HSE06 on r²SCAN geometries gives an O atom (of a hydroxyl; neighbours Ga at 2.03 Å (which has 5 O), Ga at 2.06 Å (5 O), In at 2.49 Å (5 O); H at 0.983 Å; 0.98 Å from the defect) at interstitial H (charge -1; as a hydroxyl; nearest metals Ga at 2.4 Å, Ga at 2.5 Å, Ga at 2.6 Å, Ga at 3.0 Å and In at 3.1 Å) in amorphous multicomponent oxide with In, Ga and Zn cations in a mole ratio of 1:4:1 (remark: such values missed their lab check; a learned potential made the glass; metals trap two of the electrons, and in HSE06 such forms are almost never as stable as charge +1) a C_Q (e²qQ/h) of ¹⁷O of -5.78 MHz and an asymmetry η<sub>Q</sub> of the quadrupole coupling tensor of 0.30.